r2SCAN+rVV10 gives Rh2BaSb (R-3m, #166) an interband ε2 (0.5 eV) of 20, an interband ε2 (0.75 eV) of 20, an interband ε2 (1 eV) of 28, an interband ε2 (1.25 eV) of 17, an interband ε2 (1.5 eV) of 15 and an interband ε2 (2 eV) of 12.
r2SCAN predicts that RhFeLaSi2 (I-4m2, #119) has a volume of 17.2 Å³ per atom.
r2SCAN gives ZrRhCu2 (I4/mmm) an elastic constant (C11) of 244 GPa, an elastic constant (C12) of 160 GPa, an elastic constant (C13) of 132 GPa, an elastic constant (C33) of 214 GPa, an elastic constant (C44) of 93.1 GPa and an elastic constant (C66) of 16.4 GPa.
r2SCAN+U predicts that PdFeSbO6 (P-31c, #163) has a bulk modulus of 189 GPa.
r2SCAN gives AgBiMo2O8 (I-4m2) a gap slope with pressure of -42.9 meV/GPa, a calculated gap slope with log volume of 3.74 eV, a calculated least direct gap slope with log volume of 3.57 eV and a hydrostatic bulk modulus of 87.2 GPa.
r2SCAN+rVV10 predicts that Ag7Te3Se (Cm, #8) has a resistivity times mean free path along worst axis of 48.4 ×10⁻¹⁶ Ω m².
HSE06 predicts that PaNa2Sb2Se6 (C2/m, #12) has a calculated least direct gap of 1.62 eV.
r2SCAN+rVV10 predicts that In2S3 (I41md) has an electron density of states mass of 0.30 m_e, an effective density of conduction states at 300 K of 4.2e+18 per cm³, a distance to the next conduction band of 1.06 eV, a hole mass of 1.6 m_e, a hole density of states mass of 3.0 m_e and an effective density of valence states at 300 K of 1.3e+20 per cm³.